DFT (r2SCAN) predicts that potassium nickel oxide (K3NiO2) (P42/mnm, #136) has a hole eff. mass (ab plane) of 26 mₑ. r²SCAN+rVV10 predicts that PbEu2SnTe4 (P4/mmm) has a hole eff. mass (ab plane) of 5.1 mₑ.